Computed values

compound, symmetry, functional, ΔE_f [eV atom⁻¹]
Ge2 In1 O7 Y1, C2, SevenNet-0+D3(BJ) (machine-learned potential), -2.2
Ge1 In1 S3, P3̄1m, HSE06+D3(BJ), -0.6